First-principles data

compound, symmetry, functional, remark, direct absorption onset at α = 1 μm⁻¹ [eV], theoretical absorption onset energy minus bandgap [eV], direct absorption onset at α = 10 μm⁻¹ [eV], α at 589 nm (direct transitions only) [per μm], theoretical maximum power conversion efficiency of a 0.5 μm thick solar cell from direct absorption [%]
CaMnOS, No. 36, r²SCAN shifted to the HSE06 gap, -, 3.91, 0.16, 4.11, 0.00, 0.1
BH3Se, Pmc21, r²SCAN+rVV10 shifted to the HSE06 gap, -, 5.53, 0.02, 5.91, 0.00, 0.0
Mg3Co3(AsO4)4, P21/c, r²SCAN+U shifted to the HSE06 gap, -, 4.25, 0.21, 5.66, 0.00, 0.0
C14H20O2, No. 14, r²SCAN+rVV10 shifted to the HSE06 gap, -, 3.97, 1.00, 4.37, 0.00, 0.8
FrCuO2, No. 63, r²SCAN shifted to the HSE06 gap, -, 3.37, 0.42, 4.23, 0.00, 1.5
LiAgGaF5, No. 15, r²SCAN shifted to the HSE06 gap, -, 5.86, 1.22, 7.95, 0.00, 0.0
iridium tribromide (IrBr3), No. 12, r²SCAN+rVV10 shifted to the HSE06 gap, -, 2.95, 0.20, 3.12, 0.00, 4.9
C8H8Cl2N2, No. 14, r²SCAN+rVV10 shifted to the HSE06 gap, -, 4.31, 0.03, 4.42, 0.00, 0.0
Nd2OSeF2, No. 176, r²SCAN shifted to the HSE06 gap, 4f levels left out, 3.87, 0.20, 4.40, 0.00, 0.2
AlSbO3, No. 148, r²SCAN+rVV10 shifted to the HSE06 gap, -, 4.73, 0.91, 4.77, 0.00, 0.0
Mn(H2PO4)2·2H2O, No. 14, r²SCAN+U+rVV10 shifted to the HSE06 gap, -, 6.78, 1.00, 8.53, 0.00, 0.0
Rb(O2)4F6, No. 2, r²SCAN+rVV10 shifted to the HSE06 gap, -, 3.74, 0.13, 4.21, 0.00, 0.5
Li2TaNbO6, No. 146, r²SCAN shifted to the HSE06 gap, -, 5.18, 0.06, 5.45, 0.00, 0.0
JDF-L1 (Na2TiSi4O11·2H2O), -, r²SCAN shifted to the HSE06 gap, -, 6.26, 0.02, 6.32, 0.00, 0.0
BaY2PtO5, P4/mbm, r²SCAN shifted to the HSE06 gap, -, 4.10, 0.05, 4.37, 0.00, 0.0
CsLiThF6, P312, r²SCAN shifted to the HSE06 gap, -, 8.84, 0.59, 9.49, 0.00, 0.0
Cs2DyErSe4, No. 164, r²SCAN+rVV10 shifted to the HSE06 gap, 4f levels left out, 3.43, 0.80, 3.56, 0.00, 1.1
TlMgMnBr5, No. 15, r²SCAN+U+rVV10 shifted to the HSE06 gap, -, 4.83, 0.13, 5.11, 0.00, 0.0
Rb3MgCd2F9, No. 164, r²SCAN shifted to the HSE06 gap, -, 7.16, 0.76, 7.73, 0.00, 0.0
Rb3ICl2, No. 164, r²SCAN+rVV10 shifted to the HSE06 gap, -, 4.93, 0.14, 6.14, 0.00, 0.0
LiPaNpO6, No. 163, r²SCAN shifted to the HSE06 gap, -, 3.65, 0.14, 4.10, 0.00, 0.4
Li2TlPS4, No. 121, r²SCAN shifted to the HSE06 gap, -, 3.38, 0.47, 3.61, 0.00, 1.8
K3BiBr6, No. 14, r²SCAN+rVV10 shifted to the HSE06 gap, -, 4.51, 0.07, 4.58, 0.00, 0.0
C13H10Br2N2O, No. 15, r²SCAN+rVV10 shifted to the HSE06 gap, -, 4.52, 0.20, 4.56, 0.00, 0.0
C12H36AgBiI12N4, No. 2, r²SCAN+rVV10 shifted to the HSE06 gap, -, 2.92, 0.00, 3.16, 0.00, 5.5
C9H9ClN2O2, P-1, r²SCAN+rVV10 shifted to the HSE06 gap, -, 3.47, 0.09, 3.47, 0.00, 1.4
Li2Tl(CO3)(PO4), No. 11, r²SCAN shifted to the HSE06 gap, -, 4.02, 0.70, 5.18, 0.00, 0.3
C11H16Cl2HgN4, No. 2, r²SCAN+rVV10 shifted to the HSE06 gap, -, 4.83, 0.08, 5.46, 0.00, 0.0
Sr2LaNbO6, P21/c, r²SCAN shifted to the HSE06 gap, -, 5.09, 0.35, 5.35, 0.00, 0.0
NaLi2TcO4, No. 121, r²SCAN shifted to the HSE06 gap, -, 3.14, 0.19, 3.21, 0.00, 3.0
C18H18Bi2Br6S4, No. 2, r²SCAN+rVV10 shifted to the HSE06 gap, -, 3.05, 0.04, 3.05, 0.00, 4.0
Mn2SnF6, No. 162, r²SCAN+U shifted to the HSE06 gap, -, 4.88, 0.44, 5.19, 0.00, 0.0